Calculated properties

Formula, Space group, System, Method, Remark, Result
"dissociative electron ionisation of an isolated SiH(CF3) molecule into SiH⁺, neutral CF3 and 2 outgoing electrons", -, -, CCSD(T)//ωB97X-D3(BJ), not checked against measurements, reaction threshold energy from thermochemistry at 0 K 10.96 eV
bare W(110), -, "reaction Hf(OtBu)4 → C16H35HfO4* + H* (by C-H scission; Hf(OtBu)4 = tetrakis(tert-butoxo)hafnium) at a full inhibitor layer of 3-hexyne (bound by hexyne → C6H9* + ½ H2; 3.4 per nm²), less one molecule per cell,, 1.48 nm² cell", rev-vdW-DF2//r2SCAN+rVV10, not checked against measurements, reaction energy from the separated reactants to the adsorbed products -0.76 eV
Al–acac bond breaking (Al(acac)I* → AlI* + acac*) on the Al/Co-terminated CoAl(110) slab, -, acac: acetylacetonate, RPBE//rev-vdW-DF2, this method puts whole depositions too far uphill; a pose with a barely broken bond is lower, reaction energy with each species adsorbed separately 1.27 eV
bare Ru(0001) slab, -, "inhibitor layer of chlorotrimethylsilane (bound by SiMe3Cl → SiC3H8Cl* + ½ H2), 1.57 nm² surface unit cell", r2SCAN+rVV10, this method missed its lab check on layers' densities and losses; a denser layer of further products may form; a molecule has in effect broken; another form might fill its gaps, "saturation packing density, limited by available sites or by a loss of over 0.7 eV in energy gain relative to the first molecule 1.9 molecules per nm²"
"amorphous MoO3 slab with a surface OH density of 4.1 per nm², modeling the native oxide on molybdenum", -, "reaction O-H* + Si(nPr)(OMe)3 → O-Si(nPr)(OMe)2* + MeOH (Si(nPr)(OMe)3 = trimethoxy(propyl)silane), 1.46 nm² surface unit cell", r2SCAN+rVV10, one patch of a glass that a learned potential made, H–O separation at the saddle point for the bond that forms 0.97 Å; Si–O separation at the saddle point for the bond that forms 1.83 Å; O–H separation at the saddle point for the bond that breaks 2.19 Å; Si–O separation at the saddle point for the bond that breaks 2.04 Å; lower limit on the imaginary-mode wavenumber at the TS 31 cm-1; ZPE contribution to the energy of the transition state measured from the separated reactants 0.10 eV
amorphous Al2O3 with 7.2 OH per nm², -, "reaction C6H5S* + H* → PhSH at a full inhibitor layer of benzenethiol (bound by PhSH + OH* → C6H5S* + H2O; 2.7 per nm²), 1.11 nm² cell", r2SCAN+rVV10, one patch of a glass that a learned potential made; the reference surface relaxed to a lower form; the slab has a lower form, Bader partial charge on the reacting Al atom in the transition-state structure 2.57 e; Bader partial charge on the reacting O atom in the transition-state structure -1.58 e; Bader partial charge on the reacting H atom in the transition-state structure 0.42 e; Bader partial charge on the reacting S atom in the transition-state structure -0.45 e
amorphous In-Ga mixed oxide with a molar In-to-Ga ratio of 1:2, -, "O atom (neighbours Ga at 1.84 Å (which has 5 O), Ga at 1.87 Å (5 O), In at 2.19 Å (6 O); H at 2.29 Å; 2.29 Å from the defect) at interstitial H (charge 0; as H on metal; nearest metals Ga at 2.0 Å, Ga at 2.7 Å, Ga at 2.8 Å, Ga at 3.0 Å and Ga at 3.1 Å)", LAK on r2SCAN geometries, a learned potential made the glass; this form is never the stable one in HSE06, ¹⁷O Fermi contact term -23.4 MHz; smallest-magnitude principal value of the ¹⁷O hyperfine tensor -14.2 MHz; principal value of A(¹⁷O) with the second-largest magnitude -14.5 MHz; principal ¹⁷O HFCC (largest in magnitude) -41.5 MHz
the reaction SiH2OC(CH3)(CHC(CH3)(O))* → acac* + SiH2* on Si-terminated PtSi(011) (axes b < a < c), -, acac: acetylacetonate, optB88-vdW//rev-vdW-DF2, the same calculation in rev-vdW-DF2 missed its lab check; a much lower path may exist, activation energy from the adsorbed reactant 1.23 eV
c-elemental silicon, -, "Cl_Si, lowest-energy configuration for each charge state", hybrid DFT (HSE06), it may have changed its form, "ΔE_f at -2% biaxial strain in the (001) plane, lowest-energy defect orientation, q = 0 8 meV"
adsorbed Rh(cyclo-CH2CHCHCHCHCH) on the (111) facet of rhodium, -, -, rev-vdW-DF2, this method missed its lab check, formation energy w.r.t. Rh(s) + CH4(g) + H2(g) 5.64 eV
amorphous Si3N4 with 4.3 NH2 and 4.3 NH per nm², -, "reaction [CH2O3S]H* + RuO4 → [CH2O3S]ORuO2(OH)* at a full inhibitor layer of methanesulfonic acid (bound by MeSO3H + NH2* → CH3SO3* + NH3; 3.4 per nm²), 1.16 nm² cell, gas at 10 Pa", transition-state theory on optB88-vdW//r2SCAN+rVV10, not checked against measurements; an unconfirmed saddle; its edge-sharing tetrahedra may be unusually reactive; one patch of a glass that a learned potential made; the slab has a lower form; with estimated vibrations, "Arrhenius activation energy of the reaction from the adsorbed state at 250 °C 1.68 eV; lg(k/s⁻¹) for the reaction starting from the adsorbed state, 250 °C -4.9; log10(k_rev/s⁻¹) at 250 °C -4.4; log10 of the reactive sticking probability at 250 °C -15.4"
3C-carborundum, -, Al_i, r2SCAN with HSE06 band edges, a lower state may be missing; a further charge may be stable, most positive stable charge state 3 e; lowest value of q among the stable charge states 1 e
gas-phase reaction TiCp2HMe → TiCp2 + CH4, -, -, transition-state theory on ωB97M-V//PBE0-D3(BJ), not checked against measurements; the products need a change of spin, base-10 logarithm of the high-pressure limiting rate constant (in s⁻¹) at 200 °C 5.9; base-10 logarithm of the high-pressure limiting rate constant (in s⁻¹) at 300 °C 7.1; base-10 logarithm of the high-pressure limiting rate constant (in s⁻¹) at 400 °C 8.0
regular near-interface Si-Si bond in SiO2/Si(001) after O addition (model 3), -, at a depth of 1.6 Å in the Si from interface 1, HISS, one site in one model; a metastable level in HSE06; the defect moves or rebonds away from this site; the same calculation in HSE06 missed its lab check, "ε(+2/+1) − E_VBM, Si 0.55 eV"
CeMg2Si2-type BaPd2As2, -, cell and coordinates from the r²SCAN meta-GGA, r2SCAN with spin–orbit coupling, -, "ballistic-limit conductance per cross-sectional area, current crossing the (001) plane 0.266 ×10¹⁵ S/m²; ballistic-limit conductance per cross-sectional area, current crossing the (100) plane 0.322 ×10¹⁵ S/m²; ballistic-limit conductance per cross-sectional area, current crossing the (110) plane 0.395 ×10¹⁵ S/m²; ballistic-limit conductance per cross-sectional area, current crossing the (101) plane 0.330 ×10¹⁵ S/m²; ballistic-limit conductance per cross-sectional area, current crossing the (111) plane 0.370 ×10¹⁵ S/m²"
complex formation in water (H3PO4 + [MoO4]²⁻ → [MoO2(PO4)(OH)(H2O)]²⁻), -, "ligand, in any protonation state: phosphate", ωB97M-V/SMD//B3LYP-D4 with no outer waters, "not checked against measurements, and ωB97M-V/SMD's mean absolute error on binding constants is 8.1 log units", base-10 logarithm of the equilibrium constant at 25 °C 6.9; standard reaction free energy ΔG° at 25 °C -39.2 kJ/mol
KAu4Sn2, I-4c2, cell and coordinates from the r²SCAN meta-GGA, DFT (r2SCAN), -, mean Fermi velocity v_F 8.36 ×10⁵ m/s
unmodified cobalt (0001), -, "ordered monolayer of the phosphonic acid C4H11O3P (R-PO(OH)2 → RPO3* + H2, R = butyl)", rev-vdW-DF2, "not checked against measurements; a small difference, which magnifies errors", differential reaction energy per molecule from 3.17 to 3.81 molecules/nm² (negative = favorable) 0.8 eV; differential reaction energy per molecule from 3.81 to 4.76 molecules/nm² (negative = favorable) -3.7 eV
zinc-blende ZnS, F-43m, "vacancy of S next to interstitial H, in its lowest form at each charge", DD-r2SCAN, the pair may not be bound; not checked against measurements, "minimum eigenvalue of the elastic dipole tensor P(q = +3), electron chemical potential at the VBM (positive for a defect that expands the host) 17.0 eV; middle eigenvalue of the elastic dipole tensor, charge state +3, E_F at the valence band maximum (positive for lattice expansion) 18.6 eV; maximum eigenvalue of the elastic dipole tensor P_ij for q = +3 and E_F = E_VBM (positive = expansive) 19.2 eV"
Me2NNH2 adsorbed on bare Cu(111), -, "intact molecule, surface coverage 1.14 nm^-2", vdW-DF2, the same calculation in r2SCAN+rVV10 missed its lab check, "E_slab+ads − E_slab − E_ads,free -0.58 eV"
initially clean TiN(100) after adsorption of 16.8 F atoms per nm², -, "removal of one surface atom as NF3(g), surface unit cell of 0.71 nm²", r2SCAN+rVV10, "not checked against measurements; a rebuilt layer, which a real surface needn't reach; an upper bound; the slab may be too thin", "energy cost of removal at the easiest site found, with any ligands abstracted from the surface 15.90 eV"
"thermal ALD of Al3Sc on Al/Sc-terminated Al3Sc(111) from ScCp3, then AlCl3, then H2", -, "doses: 10 Pa for 2 s then 100 Pa for 10 s then 100 Pa for 10 s, with 5 s purges", a mean-field microkinetic model on rev-vdW-DF2 (worse than guessing on published processes), "this model missed its lab check; the precursor already loosens a ligand as it lands; the model has no sink for the precursor's carbon, so any that stays limits growth; saturation is unsure, as dense layers rebuild the surface; etching, with solid C favoured; that may be false, as this functional puts deposition too far uphill; the outcome rests on a by-product's vapour pressure, which is very unsure", net Al atom uptake per ALD cycle at 300 °C -4.1 atoms/nm²; net Sc atom uptake per ALD cycle at 300 °C -1.4 atoms/nm²
(31-40)-oriented 180° domain wall in AlN with the wurtzite structure, -, "IDB*, kink density 1 per 3.5 cells, wall displacement via kink migration, ε_xx = ε_yy = +2% with z along the polar axis", r2SCAN+rVV10, not checked against measurements; small changes of the gap are unreliable, "computed energy gap (of a single domain, on the supercell's k-mesh) 4.47 eV; computed energy gap (with the walls, on the supercell's k-mesh) 4.36 eV; VBM shift relative to a single domain 0.08 eV; CBO relative to a single domain -0.03 eV"
t-zirconium(IV) oxide, -, Si_i, DFT (r2SCAN), -, Si–O nearest-neighbour bond length for charge +4 1.64 Å